DFT results

crystal & symmetry & case & theory & remark & result \\
\hline
Co$_3$Ta & P6$_3$/mmc & (0001) slab, 4.1 Å thick & DFT-HSE06 & - & WF 4.60 eV \\
MgAuBiTe3 & P21/m & - & DFT-r2SCAN & - & unit-cell parameter a 8.683 Å; unit-cell parameter b 4.426 Å; lattice parameter c 9.603 Å \\
Pd6MnNiS8 & P2/m & - & DFT-r2SCAN & - & ρ 6.084 g cm⁻³; mean nearest-neighbour distance 2.307 Å; unit-cell parameter a 6.386 Å; unit-cell parameter b 6.610 Å; lattice parameter c 6.527 Å; lattice parameter β (conventional cell) 92.38 deg \\
Mg$_2$Rh$_3$W & P4/mmm & neutral tungsten-on-magnesium antisite, 24-atom simulation cell, with respect to the elemental phases & r²SCAN+rVV10 & doubtful: it includes the strain energy of another functional's geometry & E$_f$ 0.47 eV \\
TaW6Al & P4/mmm & - & DFT-HSE06 & - & DOS within ~0.4 eV of E$_F$ 0.552 states/eV per atom \\
NaLiMgCoF6 & R3 & - & DFT-r2SCAN & - & polycrystalline shear modulus in the Voigt-Reuss-Hill approximation 37.27 GPa; polycrystalline Young's modulus (Hill) 96.83 GPa; elastic tensor component C$_{11}$ 128.8 GPa; elastic tensor component C$_{12}$ 55.83 GPa; elastic tensor component C$_{13}$ 57.52 GPa; elastic tensor component C$_{33}$ 123.6 GPa \\
Cs5CuAs2 & R-3m & (10-10) surface, 5.3 Å film & HSE12s & doubtful: it includes the strain energy of another functional's geometry & surface energy 0.18 J m-2 \\
CdNa$_2$Se$_4$Si & I-42m & - & TASK & - & theoretical VBM–CBM gap 3.41 eV \\
Ca$_5$MnP$_4$ & Cm & (010) slab, 6.1 Å thick & HSE12s & not the ground state & WF 3.41 eV \\
CdSSe$_5$Zn$_5$ & P3m1 & neutral selenium vacancy (site 5 of 5), 36-atom supercell & DFT-r2SCAN & - & theoretical maximum bandgap in the neighbourhood of the Fermi energy 1.614 eV; theoretical occupied-unoccupied gap 1.614 eV \\
F$_6$ReZn & R-3 & (11-20) slab, 12.9 Å thick & HISS & doubtful: it includes the strain energy of another functional's geometry & surface energy 0.76 J m-2 \\
Cd$_7$S$_3$SeTe$_3$ & R3m & neutral cadmium vacancy (site 7 of 7), 42-atom supercell & DFT-HSE06 & doubtful: the moment doesn't fit the electron count, so bands are partly filled on this k-mesh & theoretical maximum bandgap in the neighbourhood of the Fermi energy 1.069 eV; theoretical occupied-unoccupied gap 0.000 eV; total spin magnetic moment of the cell 1 μ_B; largest local spin magnetic moment μ$_{spin}$ 0.261 μ_B \\
MgZn3S2Se2 & P3m1 & Te substituting for S (site 2 of 4), 1 in 12 & DFT (LDA) & - & theoretical maximum bandgap in the neighbourhood of the Fermi energy 1.168 eV; theoretical occupied-unoccupied gap 1.168 eV \\
Pb$_7$SSe$_2$Te$_4$ & P1 & arsenic substituting for tellurium (site 4 of 4), sublattice concentration 1/8 & DFT-PBEsol & - & theoretical maximum bandgap in the neighbourhood of the Fermi energy 0.232 eV; theoretical occupied-unoccupied gap 0.000 eV \\
O$_6$SrW$_2$ & C2/m & - & DFT (LDA) & - & average volume per atom 13.5 Å3/atom \\
S$_{10}$Sn$_2$Ti$_2$Zr & - & two-dimensional structure & DFT-PBEsol & - & theoretical maximum bandgap in the neighbourhood of the Fermi energy 0.556 eV; theoretical occupied-unoccupied gap 0.556 eV \\